Calculated properties

We ran Boltzmann equation in r²SCAN on wurtzite SiC and found that its wave-like tunneling fraction of the lattice thermal conductivity at 300 K from the Boltzmann transport equation with r2SCAN is 0.01 %, its κ_L,max/κ_L,min at 300 K (r2SCAN, BTE) is 1.17, its r2SCAN BTE phonon thermal conductivity κ_ph in the direction of poorest heat conduction at 300 K is 428.99 W/m·K, its average phonon broadening relative to mode frequency at 300 K from the BTE with the r2SCAN functional is 0.13 % and its r2SCAN direction-averaged lattice thermal conductivity κ_L at 300 K is 477.4 W/m·K. Experiment gives SiC (6H, P63mc) a thermal conductivity of 4.9 W/(cm K) (300 K).